Zn3SeS2 [Cc], (101) surface | r2SCAN meta-GGA | E_surf 0.5 J/m²